DFT results

compound	case	method	remark	Arrhenius desorption energy E_des of the gaseous product, T = 250 °C [eV]	base-10 logarithm of the product desorption rate constant in s⁻¹ at 250 °C
methyl-terminated amorphous SiO2 with residual OH (2.8 Si-CH3 and 1.4 OH per nm²), a model of SiOCH	reaction Ru(tmm)(CO)3 → Ru(tmm)(CO)2* + CO (Ru(tmm)(CO)3 = tricarbonyl(trimethylenemethane)ruthenium) at a full inhibitor layer of butanoic acid (bound by nPrCOOH + OH* → C4H7O2* + H2O; 0.7 per nm²), 1.45 nm² supercell, gas pressure 10 Pa	transition-state theory on ωB97M-V//r²SCAN+rVV10	not checked against measurements; one patch of a glass that a learned potential made; the slab may have a lower form; with estimated vibrations	0.17	12.4